Computed values

Sr2MgGe2O7 (P-421m)
functional: r2SCAN meta-GGA
lattice constant a: 8.181 Å
lattice constant c: 5.325 Å
density: 4.256 g/cm³
mean distance to the nearest neighbour: 1.903 Å

InAlAsSb (R3m), -2.4% biaxial strain in the (0001) plane
functional: DFT (PBE)
lattice constant a: 4.291 Å
lattice constant c: 21.69 Å
density: 4.876 g/cm³
mean distance to the nearest neighbour: 2.564 Å
shortest distance from Al to its first shell of neighbours: 2.475 Å
longest distance from Al to its first shell of neighbours: 2.654 Å

stannite-type CuZn<sub>2</sub>InSe<sub>4</sub>, at 0.5 GPa
functional: DFT (PBE)
lattice constant a: 5.785 Å
lattice constant c: 11.60 Å
density: 5.349 g/cm³
mean distance to the nearest neighbour: 2.468 Å
shortest distance from Se to its first shell of neighbours: 2.428 Å
longest distance from Se to its first shell of neighbours: 2.631 Å

ZnAuAlO4 (R3m)
functional: DFT (PBEsol)
lattice constant a: 3.320 Å
lattice constant c: 24.94 Å
density: 7.392 g/cm³
mean distance to the nearest neighbour: 1.955 Å
shortest distance from O to its first shell of neighbours: 1.874 Å
longest distance from O to its first shell of neighbours: 2.144 Å

ordered PtGe<sub>0.5</sub>Si<sub>0.5</sub> (Pmma)
functional: DFT (PBE)
lattice constant a: 4.973 Å
lattice constant b: 4.979 Å
lattice constant c: 5.051 Å
density: 13.04 g/cm³
mean distance to the nearest neighbour: 2.501 Å
shortest distance from Ge to its first shell of neighbours: 2.497 Å

ordered SrZr<sub>0.5</sub>Ti<sub>0.5</sub>O<sub>3</sub> (I4/m)
functional: DFT (PBEsol)
lattice constant a: 5.618 Å
lattice constant c: 8.085 Å
density: 5.340 g/cm³
mean distance to the nearest neighbour: 2.099 Å
shortest distance from O to its first shell of neighbours: 1.960 Å
longest distance from O to its first shell of neighbours: 2.078 Å

Sn2Si4C5Ge (P3m1), -1% biaxial strain in the (0001) plane
functional: rev-vdW-DF2
lattice constant a: 3.141 Å
lattice constant c: 19.23 Å
density: 4.876 g/cm³
mean distance to the nearest neighbour: 1.989 Å
shortest distance from Sn to its first shell of neighbours: 2.062 Å
longest distance from Sn to its first shell of neighbours: 2.283 Å

HfZrTiSe<sub>6</sub>, two-dimensional crystal
functional: DFT (PBE)
lattice constant a: 6.430 Å
mean distance to the nearest neighbour: 2.617 Å
height between the outermost atoms: 3.131 Å